Formula	System	Functional	Remark	Result
gas-phase reaction Ni(CO)3(py) → Ni(CO)2(py) + CO	py: pyridine	a collision-limit estimate on ωB97M-V//PBE0-D3(BJ)	not checked against measurements; unsure, as CCSD(T) disagrees	log10 of an upper bound on the high-pressure rate constant in s⁻¹ (200 °C) 7.2; log10 of an upper bound on the high-pressure rate constant in s⁻¹ (300 °C) 8.9; log10 of an upper bound on the high-pressure rate constant in s⁻¹ (400 °C) 10.1
amorphous In-Ga-Zn-O (In:Ga:Zn = 2:1:1)	O atom (bonded to 3 In; 3.27 Å from the defect) at an O vacancy holding one H (charge +1; as H on metal; the missing O was bonded to 1 In, 1 Ga and 1 Zn; nearest metals Ga at 1.8 Å, In at 2.3 Å, Zn at 2.6 Å, Ga at 3.3 Å and Zn at 3.5 Å)	r2SCAN meta-GGA	such values missed their lab check; a learned potential made the glass	quadrupole coupling C_Q of ¹⁷O 4.47 MHz; field-gradient asymmetry η 0.64
unsupported 3-cation-layer Hf$_{0.5}$Zr$_{0.5}$O$_{2}$ ($\bar{1}$01) slab cleaved from the monoclinic P21/c phase	Hf and Zr in alternate planes, bare	HSE06 on r²SCAN+rVV10 geometries	not checked against measurements; the film left that phase as it relaxed, and what it became depends on the search; the k-mesh can miss a band edge	ionisation energy (mean of both faces) 7.88 eV; electron affinity (mean of both faces) 2.53 eV; calculated band gap (counting any surface states) 5.36 eV
reaction Mo(PhEt)2* + O* → Mo(cyclo[C(CHCH3)CHCHCHCHCH])(PhEt)* + OH* on Mo(111)	PhEt: ethylbenzene	harmonic transition-state theory on rev-vdW-DF2	this method missed its lab check on barriers	log10 of the backward rate constant in s⁻¹ (300 °C, per site at unit coverages) -16.8
the third transition state in the aqueous cleavage of the Si-N bond of Si(NH2)2F-NHSiH3 (a cluster model of silicon nitride) by water (helped by NH4⁺)	3 further explicit waters, etchant at 1 mol/L, associative path; at this point: 2 H transfers	ωB97M-V/SMD//B3LYP-D4	-	Si-N Wiberg bond order (bond to the leaving group) 0.78; intrinsic atomic orbital charge on the central Si 1.81 e; intrinsic atomic orbital charge on the leaving N -1.18 e
free-standing (110) slab of nonpolar orthorhombic (Pbcn) HfO$_{2}$ with 4 cation layers	indexed on a 4.9 × 5.7 × 5.2 Å cell, with 2 H2O taken up on each face per 39 Å² cell	LDA on r²SCAN+rVV10 geometries	not checked against measurements	energy relative to the bulk monoclinic (P21/c) phase and free H2O at 0 K 128.5 meV per cation; energy of the crystal that it was cut from relative to the bulk monoclinic (P21/c) phase 184.9 meV per cation
monoclinic HfO$_{2}$(010) slab contacted on both sides by TiN(001), with a surplus of 7.5 O atoms nm⁻²	O atom (bonded to 2 Ti at 1.93 to 2.14 Å and 2 Hf at 2.13 to 2.46 Å; 4.6 Å from the defect's centre; 1.9 Å into the monoclinic HfO2(010) from the electrode's outer plane) at an O vacancy (2.1 Å into the monoclinic HfO2(010) from the electrode's outer plane) in a stack	PBEsol ΔSCF on r²SCAN geometries	atoms' shifts narrowly missed their lab check; one small model of the interface; includes a wider rearrangement of the stack	core-level O 1s binding-energy shift (relative to the same atom without the defect) 0.20 eV; initial-state part of the O 1s shift (relative to the same atom without the defect) 0.13 eV; final-state (screening) part of the O 1s shift (relative to the same atom without the defect) 0.07 eV
reaction CH3C(CH3)CHC(CH3)CH3* → Hdmpd* + H* on Ru(10-11)	Hdmpd: 2,4-dimethyl-1,3-pentadiene	harmonic transition-state theory on r²SCAN+rVV10//rev-vdW-DF2	the same calculation in rev-vdW-DF2 missed its lab check on barriers	log10 of the forward rate constant in s⁻¹ (200 °C) 11.6; log10 of the forward rate constant in s⁻¹ (300 °C) 12.0; log10 of the forward rate constant in s⁻¹ (400 °C) 12.2; log10 of the backward rate constant in s⁻¹ (300 °C, per site at unit coverages) 4.2